According to LAK, RhPtAl2 (P4/mmm) has an average volume per atom of 14.1 Å³/atom.